Calculations on the neutral Rh_{Si} defect in Al3Mg3RhSi2 (P31m) (54-atom cell) with HSE (remark: doubtful) yield a N(E) within ~0.4 eV of EF of 0.265 states/eV per atom.

Calculations on the Cr_{W} defect in Cu2Pd3W (P4/mmm) (1 in 4) with GGA-PBEsol yield a N(E) within ~0.4 eV of EF of 0.676 states/eV per atom, a spin polarization P close to the Fermi level of -2.11 % and a highest spin moment of any atom of 1.810 μ_B.

Calculations on the Rh_{Nb} defect in hexagonal niobium diboride (1 in 8) with GGA-PBEsol yield a N(E) within ~0.4 eV of EF of 0.331 states/eV per atom.

Calculations on CoFe5Pd3Pt (Pmm2) with GGA-PBEsol yield a N(E) within ~0.4 eV of EF of 0.866 states/eV per atom, a spin polarization P close to the Fermi level of -48.56 %, a highest spin moment of any atom of 2.969 μ_B and an enthalpy of mixing ΔH_mix from the Pmmm end members Fe5CoPt4 and Fe5CoPd4 of 0.681 meV/atom.